| crystal | symmetry | system | functional | remark | result |
|---|---|---|---|---|---|
| ordered Hf$_{0.5}$Zr$_{0.5}$O$_2$ | Pc | Y$_\text{Hf}$–Sr$_\text{Hf}$ center, polar orthorhombic phase, Hf and Zr in alternate (001) planes, charge 0, spin 1/2, about C1 symmetry, nucleus: Zr with 7 O at 2.06 to 2.23 Å, 2.13 Å from the atom with the most spin | r2SCAN on HSE06 geometries | a lower, rearranged state exists; the isotropic part is numerically unsure by about 3 MHz; the isotropic part lacks core polarization; in a test radical the isotropic part was over 25% off the all-electron value | ⁹¹Zr isotropic hyperfine coupling constant 11.4 MHz |
| zincblende GaAs | F$\bar{4}$3m | V$_\text{As}$–Zn$_\text{Ga}$ center, charge +1, spin 1/2, about Cs symmetry, nucleus: As with 4 Ga at 2.45 to 2.47 Å, 2.45 Å from the atom with the most spin | DFT-HSE06 | this charge is never the stable one; the isotropic part lacks core polarization; in a test radical the isotropic part was over 25% off the all-electron value | ⁷⁵As principal hyperfine coupling constant of smallest magnitude 24.1 MHz; intermediate-magnitude principal value of the ⁷⁵As hyperfine tensor 27.8 MHz; ⁷⁵As hyperfine principal component A$_{zz}$ (largest in magnitude) 70.4 MHz |
| clean InAs(001) with the β2(2×4) reconstruction | - | reaction AsH2C(CH3)3(g) → AsHC(CH3)3* + H* (dissociative adsorption) at the two atoms of one dimer (bare As and bare As), top-dimer site, 2.96 nm² simulation cell | r2SCAN+rVV10 | - | ΔZPE of the transition state relative to the separated reactants -0.09 eV; zero-point correction to ΔE$_{rxn}$, from the separated reactants to the product 0.00 eV |
| vitreous SnO$_2$ | - | reaction Sn-O + H2O → Sn-OH + H-O of one molecule with one Sn-O bond, in the product state for one representative 2.04 Å Sn–O bond, attacked Sn initially coordinated by 7 O, leaving O by 3 Sn at 109° and 133° to that bond | r2SCAN+rVV10 | a learned potential made the glass; other bonds change too | Bader charge on Sn at the site of attack 2.56 e; net atomic charge of the leaving O from Bader analysis -1.25 e; AIM charge on the oxygen atom from the reactant molecule -1.30 e; QTAIM charge of the transferred H atom 0.60 e |
| a shorted capacitor of polar (Pca21) Hf0.5Zr0.5O2 (001) between Mo(110) electrodes | - | 8 cation planes thick, ordered alloy, bcc Mo strained to fit the film, abrupt single-domain model, polarization counted from cubic fluorite, with Hf in place of all the outermost cations at its top interface | TASK on r2SCAN+rVV10 geometries | not checked against measurements | Δ[(φ$_n$,top + φ$_n$,bottom)/2] between polarization states (up − down) -0.04 eV |
| the reaction Al(C2H5)2Cl* → Al(C2H5)2* + Cl* on Al-terminated D023-ZrAl3(110) | - | - | r2SCAN+rVV10//rev-vdW-DF2 | the same calculation in rev-vdW-DF2 missed its lab check; a reactant or product has no intact minimum | activation energy (E$_a$) relative to the adsorbed reactant state 0.15 eV; transition-state energy relative to the gas-phase reactant -1.61 eV |
| amorphous phase of In-Ga-Zn-O with 2:3:1 cation stoichiometry | - | Ga atom (bonded to 4 O at 1.82 to 1.89 Å), non-defective cell, melt-quench realization 3 | HSE06 on r2SCAN geometries | such values missed their lab check; a learned potential made the glass | C_Q(⁷¹Ga) 17.2 MHz |
| tetragonal (P42/nmc) Hf$_{0.5}$Zr$_{0.5}$O$_2$:Ba with Ba at a cation-site fraction of 6.25% and compensating V_O at an O-site fraction of 3.12% | - | in-plane cell vectors of the polar phase's (001) plane scaled by 0% biaxial strain, own orientation of lowest energy, one special quasi-random Hf$_{15}$Zr$_{15}$Ba$_2$O$_{62}$ cell | DFT-r2SCAN | the same calculation in r2SCAN+rVV10 missed its lab check; the tetragonal cell is distorted, and is tetragonal only on average | energy relative to the polar o-phase (Pca2_1) film 13.9 meV per formula unit |